HSE predicts that BaCaAg2As2 (space group P-3m1) (-1% equibiaxial strain in (11-20)) has an atomic volume of 24.7 Å³ per atom.
HSEsol gives cubic Laves phase CaRh2 a N(E) within ~0.2 eV of EF of 0.713 states/eV per atom.